formula, space group, system, functional, semilocal ionization energy [eV], χ (semilocal DFT) [eV], band-edge margin for H₂ production at pH 7 with no hybrid-functional correction [eV], VBM depth below the O₂/H₂O level at pH 7 (semi-local functional) [eV], lower of the HER and OER driving forces at pH 7 without a hybrid functional [eV]
orthorhombic Ca2 Ge1 Se4 (100), No. 62, "atoms: as cut, against: water", r²SCAN+rVV10, 4.00, 1.83, 2.19, -1.26, -1.26